formula & symmetry & system & theory & remark & result \\
\hline
Ag2CdGeCl6 & R3 & - & r2SCAN+rVV10+SOC & - & mean atomic volume 23.8 Å³/atom \\
tetragonal Al1 C1 W4 & I422 & - & DFT (r2SCAN) & doubtful: the cell and its end members may not have kept one structure & energy of mixing ΔE_mix (reference states: W2Al and W2C, both in space group I4/mcm) 184.2 meV per atom \\
Ba3Lu2O7 & I4/mmm & +1% biaxial strain in the (110) plane & MACE-MPA-0 (machine-learned potential) & - & lowest zone-center optical phonon frequency (negative if imaginary) 41.18 cm⁻¹ \\
orthorhombic Al3 Ni1 Pd2 Rh3 Zn3 & Imm2 & - & hybrid DFT (HSE06) & - & D(E) averaged from about 0.4 eV below to about 0.4 eV above EF 0.300 states/eV per atom \\
tetragonal Cu5 Ta1 & P4/mmm & - & EAM (force field) & - & lowest zone-center optical phonon frequency (negative if imaginary) 75.62 cm⁻¹ \\
rhombohedral Al1 N4 Sc1 Y2 & R3m & - & DFT (r2SCAN) & - & mean atomic volume 12.2 Å³/atom \\
CGe2Si5 & I-42m & - & DFT (r2SCAN) & - & mean atomic volume 17.7 Å³/atom \\
cubic Li1 Pb1 Pd1 Y1 & F-43m & - & BEEF-vdW & - & polycrystalline P-wave velocity 3.606 km/s; polycrystalline shear wave velocity 1.904 km/s; elastic Debye temperature θD 232.0 K \\
hexagonal Al2 Ti1 & P63/mmc & - & BEEF-vdW & - & computed energy gap 0.00 eV \\
trigonal Ag1 F6 K1 Ti1 & P312 & - & SevenNet-0+D3(BJ) (machine-learned potential) & - & mean atomic volume 17.2 Å³/atom \\
orthorhombic Ba2 Ca1 S3 & Immm & - & GLLB-SC & doubtful & me* 0.47 m_0 \\
tetragonal Ca1 Cs1 P1 & P4/nmm & (001) plane strained biaxially by +1% & DFT-PBEsol & - & strain-induced change in total energy 0.924 meV per atom; direction-averaged in-plane stress σip (positive for tension) 0.440 GPa \\
tetragonal Ca1 P2 Pd1 Rh1 & I-4m2 & - & DFT-PBEsol & - & B0 141 GPa \\
InAl2BN4 & P-42m & - & DD-PBE0 & - & computed direct band gap 3.395 eV \\
CoPd3Si8 & Pm-3m & - & DFT (r2SCAN) & - & mass density 5.596 g/cm^3; mean NN distance 2.368 angstrom; a-axis lattice constant 5.635 angstrom; mean Co-site bond distance (CN = 8) 2.331 angstrom \\
full-Heusler MnCo2Ge & - & +1.6% strain along the [111] axis, no transverse cell relaxation & DFT-PBEsol & - & lowest zone-center optical phonon frequency (negative if imaginary) 207.1 cm⁻¹ \\
monoclinic Li3 S3 Sb1 Se1 & Cm & - & DFT-PBEsol & - & static εr 7.5 \\
tetragonal Pb7 Pd5 & I4mm & keeping the Pd5Sn7 lattice & SevenNet-l3i5 (machine-learned potential) & - & lowest zone-center optical phonon frequency (negative if imaginary) 32.28 cm⁻¹ \\
BaCaCuIn & R3m & - & PET-OMat-S (machine-learned potential) & without LO-TO splitting & top zone-centre optical mode 161 cm⁻¹ \\
rhombohedral Mg1 Rh5 & R32 & (0001) plane strained biaxially by -2.4% & DFT (r2SCAN) & - & D(E) averaged from about 0.2 eV below to about 0.2 eV above EF 1.341 states/eV per atom; strain-induced change in total energy 21.52 meV per atom; direction-averaged in-plane stress σip (positive for tension) -10.95 GPa \\
hexagonal Ba1 Ni1 S3 & P63/mmc & - & PBEsol+DMFT & - & computed energy gap 0.00 eV \\
Fr2K2OI2 & I4/mmm & - & optPBE-vdW & - & second-order elastic constant C44 -0.58 GPa \\
orthorhombic Ag1 Cu3 Ni1 & Imm2 & +3% biaxial strain in (001), no Poisson relaxation & DFT-PBEsol & without LO-TO splitting & top zone-centre optical mode 222 cm⁻¹ \\
orthorhombic Ag1 Sr2 & Pnnm & - & DFT (r2SCAN) & - & lowest zone-center optical phonon frequency (negative if imaginary) 40.63 cm⁻¹ \\
tetragonal Al4 Ga1 P5 & I-4m2 & - & GFN1-xTB (tight binding) & - & mean atomic volume 21.6 Å³/atom \\
monoclinic Al4 Nb4 V1 W3 & P2/m & - & DFT-PBEsol & - & mean atomic volume 16.0 Å³/atom \\
Sc2Si & P63/mmc & - & hybrid DFT (HSE06) & - & D(E) averaged from about 0.2 eV below to about 0.2 eV above EF 0.904 states/eV per atom \\
HfTiAl2 & P4/mmm & - & DFT-PBEsol & - & D(E) averaged from about 0.2 eV below to about 0.2 eV above EF 0.822 states/eV per atom; mean magnitude of the group velocity on the Fermi surface 4.073 10⁵ m/s; isotropic shear modulus μ (Hill approximation) 68.12 GPa; Hill Young's modulus EH 171.4 GPa; second-order elastic constant C11 175.6 GPa; second-order elastic constant C12 92.14 GPa \\
tetragonal Al2 In3 Sb5 & I-4m2 & - & mBEEF & doubtful: it includes the strain energy of another functional's geometry & formation energy per atom -0.22 eV per atom \\
tetragonal Ba1 C2 Co2 & I4/mmm & - & DFT-PBEsol & - & B0 143 GPa \\
Mg3HgO4 & P-43m & - & DFT (LDA) & - & mean atomic volume 12.7 Å³/atom \\
tetragonal Mo1 V3 & P4/mmm & - & SevenNet-l3i5 (machine-learned potential) & - & formation energy per atom -0.06 eV per atom \\